DFT results

amorphous Si2N2O, reaction Si-O + CH3OH → Si-OCH3 + H-O of one molecule with one Si-O bond, at one 1.63 Å bond picked for a low transition state and for a low product, with the attacked Si bonded to 3 O and 1 N, and the leaving O to 2 Si at an angle of 120° to the bond
functional: r2SCAN on r2SCAN+rVV10 geometries
remark: barely checked against measurements; a learned potential made the glass; probably about 0.2 eV too low, to judge by coupled cluster on molecules; the attacked bond doesn't fully break
transition-state energy (relative to the free gas and the empty glass): 0.83 eV
activation barrier (from the molecule's lowest state beside the bond): 1.02 eV

vitreous InGaZnO$_4$, reaction In-O + NH3 → In-NH2 + H-O of one molecule with one In-O bond, at one 2.09 Å bond chosen for a low-lying TS, where the attacked In has 5 O neighbors and the leaving O has 1 Zn and 2 In, at 93° and 132° to the bond
functional: r2SCAN on r2SCAN+rVV10 geometries
remark: barely checked against measurements; a learned potential made the glass; other bonds change too; probably about 0.2 eV too low, to judge by coupled cluster on molecules; the search is unsure in glasses with a metal; includes a lasting rearrangement of the glass; a higher saddle may lie on the way
transition-state energy (relative to the free gas and the empty glass): 1.05 eV

amorphous SiOCN with 11 at.% H (Si$_{40}$O$_{40}$N$_{18}$C$_{10}$H$_{14}$ model), reaction Si-C + HBr → Si-Br + H-C of one molecule with one Si-C bond, lowest located in a site search for this bond type
functional: r2SCAN+rVV10
remark: barely checked against measurements; the glass is a bond-switching model; probably about 0.2 eV too low, to judge by coupled cluster on molecules
transition-state energy (relative to the free gas and the empty glass): 0.48 eV

amorphous C$_{96}$H$_{54}$ (a-C:H, [H] = 36 at.%), reaction C=C + HBr → C(Br)-CH of one molecule with one C=C bond, at a representative double bond, C=C length 1.32 Å, attacked atom bonded to 3 C, far-end C bonded to 3 C making 116° and 126° with the bond
functional: rev-vdW-DF2 on r2SCAN+rVV10 geometries
remark: barely checked against measurements; the glass is a bond-switching model; probably about 0.2 eV too low, to judge by coupled cluster on molecules
transition-state energy (relative to the free gas and the empty glass): 1.86 eV

hydroxylated bixbyite Y2O3(111), with 3.1 bridging OH per nm², reaction O-H* + Ti(NMe2)4 → O-Ti(NMe2)3* + HNMe2 (first ligand exchange), 1.94 nm² cell
functional: rev-vdW-DF2//r2SCAN+rVV10
remark: r2SCAN+rVV10 missed its lab check on barriers; a higher saddle may lie on the way
transition-state energy (relative to the separated reactants): -0.75 eV
reverse barrier (from the adsorbed products): 1.26 eV

vitreous ZnSnO$_3$, reaction Zn-O + H2 → Zn-H + H-O of one molecule with one Zn-O bond, at one 2.07 Å bond between the attacked Zn (bonded to 4 O) and the leaving O (bonded to 3 Zn and 1 Sn, at 97°, 111° and 125° to the bond), selected for its low transition state
functional: r2SCAN on r2SCAN+rVV10 geometries
remark: barely checked against measurements; a learned potential made the glass; probably about 0.2 eV too low, to judge by coupled cluster on molecules; the search is unsure in glasses with a metal; reducing the cations instead may be far more favourable; includes a lasting rearrangement of the glass
transition-state energy (relative to the free gas and the empty glass): 0.89 eV

amorphous GeSe, reaction Ge-Ge + HCl → Ge-Cl + H-Ge of one molecule with one Ge-Ge bond, lowest found in a search over such bonds
functional: rev-vdW-DF2 on r2SCAN+rVV10 geometries
remark: barely checked against measurements; a learned potential made the glass; probably about 0.2 eV too low, to judge by coupled cluster on molecules; the molecule may have easier ways to react; the attacked bond doesn't fully break
transition-state energy (relative to the free gas and the empty glass): 0.83 eV

amorphous As2Se3, reaction As-As + HF → As-F + H-As of one molecule with one As-As bond, at one 2.57 Å bond picked for a low product, with the attacked As bonded to 2 Se and 1 As, and the leaving As to 2 Se and 1 As at angles of 97° and 98° to the bond
functional: r2SCAN on r2SCAN+rVV10 geometries
remark: barely checked against measurements; a learned potential made the glass; other bonds change too; probably about 0.2 eV too low, to judge by coupled cluster on molecules; a higher saddle may lie on the way
transition-state energy (relative to the free gas and the empty glass): 1.61 eV
activation barrier (from the molecule's lowest state beside the bond): 1.79 eV